1. InGaF6 (R-3), (11-20) surface, 12.9 Å film: r²SCAN computed bandgap 4.1 eV
2. PdCu3 (No. 139), (100) slab, 3.7-Å-thick slab: HSE06 computed bandgap 0.0 eV [measured: bulk PdCu3 (Fm-3m): band gap = 0 eV (a metal, no gap)]